With CCSD(T)//ωB97X-D3(BJ), we obtain for gaseous ZnMeF (name: fluoro(methyl)zinc) (remark: not checked against measurements; the ion is at best metastable; a dipole-bound anion wouldn't show in this basis) an adiabatic EA of -0.08 eV. With CCSD(T)//ωB97X-D3(BJ), we obtain for gaseous BHFCl (name: chlorofluoroborane) (remark: not checked against measurements; the ion is at best metastable) an adiabatic EA of -0.31 eV and an anion vertical electron detachment energy (VEDE) of 0.85 eV.